Computed values

Task: estimate the r2SCAN result for a threefold-coordinated N with a dangling bond (bonded to two Al and one Ga) near Si3N4/Al0.25Ga0.75N interfaces on polar Al0.25Ga0.75N faces (0.8 Å into the Al0.25Ga0.75N from interface 2, the N face, (000-1), of Al0.25Ga0.75N against Si3N4, total charge 0, reaction: N-H + H′2 → N-H′ + HH′) (remark: one path at one site in one model; an end point may not be fully relaxed; the path dips below its end; not checked against measurements).
Answer: product-state energy referenced to the isolated neutral passivated defect and gaseous H2 0.35 eV